DFT results

Formula  Symmetry  Case  Method  Remark  Result  experiment
1T-PtS2  P-3m1  -  r2SCAN+D3(BJ)  -  cell parameter a 3.552 Å; unit-cell edge length c 5.088 Å; ρ$_{calc}$ 7.743 g/cc; average nearest-neighbour interatomic distance 2.387 Å; Pt–neighbour distance averaged over the 6 closest atoms 2.387 Å  a = 3.537 Å (CdI2 type), density 7.66 g/cm³ (298 K)
PbSc2RuO6  R3  -1% biaxial strain in the (0001) plane  r2SCAN meta-GGA  without LO-TO splitting  highest optical phonon frequency at Γ 636 cm-1  -
Y$_3$SeS$_2$  P$\bar{3}$m1  -  DFT (PBEsol)  without LO-TO splitting  highest optical phonon frequency at Γ 301 cm-1  -
Rb$_2$VCl$_3$F  Immm  [001] axis strained uniaxially by +0.8%  mBEEF  not the ground state  calculated VBM–CBM gap 1.41 eV  -
scandium silver selenide (ScAgSe$_2$)  P3m1  -  DFT (PBEsol)  -  C$_{13}$ 56.89 GPa; C$_{33}$ 107.0 GPa; C$_{44}$ 11.75 GPa; Poisson's ratio (Voigt–Reuss–Hill average) 0.382; aggregate compressional wave velocity V$_P$ 4.026 km s⁻¹; aggregate shear-wave velocity V$_S$ 1.760 km s⁻¹  -
Ruddlesden-Popper Sr2TiO4  I4/mmm  +2.25% shear strain between [001] and [110]  r2SCAN meta-GGA  -  average nearest-neighbour interatomic distance 2.113 Å; minimum distance from Ti to its nearest neighbors 1.947 Å; distance from titanium to the furthest atom in its first coordination sphere 1.991 Å  -
yttrium scandium indium telluride (YSc$_2$In$_3$Te$_6$)  C2/m  -  SevenNet-0 (machine-learned potential)  without LO-TO splitting  highest optical phonon frequency at Γ 178 cm-1  -
lithium sodium indium chloride (Li$_2$NaInCl$_6$)  R3  (10$\bar{1}$0) plane strained biaxially by -1.6%  HSE06 hybrid DFT  without LO-TO splitting  highest optical phonon frequency at Γ 283 cm-1  -